DFT results

a-SiO2 surface, F surface density 4.1 nm⁻², ligand transfer F* + Ga(NMe2)3 → NMe2* + GaF(NMe2)2, which hands NMe2 to a top Si atom (originally bonded to 3 O and 1 F), 1.45 nm² surface cell by HSE06-D3(BJ)//r²SCAN+rVV10 (remark: not checked against measurements; one patch of a glass that a learned potential made; the surface is metastable, as it has a lower form) => initial-state adsorption energy E_ads (negative values indicate binding) -1.19 eV
β-Si3N4(0001) terminated with 6.0 NH2 and 6.0 NH groups per nm², reaction N-Zr(NH2)(NMe2)2* + NH3 → N-Zr(NH2)2(NMe2)* + HNMe2 (co-reactant's ligand exchange; following N-H* + Zr(NMe2)4 → N-Zr(NMe2)3* + HNMe2 and then N-Zr(NMe2)3* + NH3 → N-Zr(NH2)(NMe2)2* + HNMe2; the grafted Zr is bonded to one NH and one NH2 of the surface), 1.50 nm² supercell by r²SCAN+rVV10 (remark: not checked against measurements; includes a rearrangement of the surface) => initial-state adsorption energy ΔE_ads (negative if energetically favourable) -0.58 eV
hydrogen-terminated germanium (111) with one Ge-H bond per top-layer atom, etch step (*Ge)2GeF2 + HCl(g) → (*Ge)GeClF2 + *GeH (HCl breaking the Ge-Ge back bond; once the site has reacted with 1 HF), 1.25 nm² surface cell by r²SCAN+rVV10 (remark: not checked against measurements) => binding energy of the reactant to the surface (negative if bound) -0.32 eV, product energy relative to the separated reactants -0.18 eV
Cl-terminated Si(100)-(2×1), one Cl per dimer atom, etch step (*Si)2(*SiCl)SnCl + Cl(g) → (*Si)2SnCl2 + *SiCl• (Cl• breaking the Sn-Si dimer bond, from the Sn side; Sn in place of the reacting Si atom), 1.18 nm² surface cell by HSE06-D3(BJ)//r²SCAN+rVV10 with a ωB97M-V cluster correction (remark: not checked against measurements; without the halogen atom's spin-orbit coupling) => initial-state adsorption energy E_ads (negative values indicate binding) -0.17 eV